{"compound": "a-InGaZnO4 (cooling rate 3 K/ps)", "system": "In atom (neighbours O at 2.05, 2.09, 2.13 and 2.26 Å; nearest metal Ga at 3.19 Å; 2.76 Å from the defect) at an O vacancy (charge +2; the missing O was bonded to 1 In and 2 Ga; nearest metals Ga at 2.4 Å, Zn at 2.7 Å, Ga at 2.7 Å, In at 2.8 Å and Zn at 2.8 Å)", "method": "HSE06 ΔSCF on r2SCAN geometries", "remark": "not checked against measurements; a learned potential made the glass; without the cell's charged background, about 0.2 eV higher per unit of positive charge", "core-level In 3d binding-energy shift (relative to its element's mean in the defect-free film) [eV]": 1.03}